Q: What does r²SCAN+SOC give for hafnium at the palladium position in B2 PdAl (Pm3̄m, no. 221) (1 out of 16)?
A: The DOS within ~0.4 eV of EF is 0.402 states/eV per atom.

Task: estimate the DFT-PBEsol result for silver at the magnesium position in SrMgCu₂Si₂ (strontium magnesium copper silicide) (P3̄m1, no. 164) (1 out of 4).
Answer: energy of substitution 0.7 eV

Q: What does HISS give for Hf₃RhCo₂Al₃ intermetallic (P31m, no. 157)?
A: The DOS within ~0.4 eV of EF is 0.344 states/eV per atom.

Task: estimate the DFT (r2SCAN) result for gallium at the zinc position (next to 6 Cu and 8 Zn) in Cu₄Zn₃ intermetallic (I4/mmm, no. 139) (1 out of 15).
Answer: DOS within ~0.4 eV of EF 0.245 states/eV per atom